Calculated properties

Crystal & Symmetry & Case & Theory & Formation energy before relaxation [eV] & Change in total magnetic moment [Bohr magnetons] \\
\hline
LaPtIn & P-62m & neutral In vacancy, In-rich & DFT-r2SCAN & 2.05 & 0.0 \\